Calculated properties

* Zr(NMe2)4 adsorbed on fluorinated bixbyite Y2O3(111), with 3.1 bridging F per nm², molecular adsorption, coverage 0.52 nm⁻²: r2SCAN+rVV10 min. d(N–Y), adsorbate N to surface Y 2.58 Å, min. d(Zr–O), adsorbate Zr to surface O 2.19 Å, largest Δd(Zr-N) on adsorption 0.153 Å, largest Δd(C-N) on adsorption 0.021 Å, largest Δd(C-H) on adsorption 0.016 Å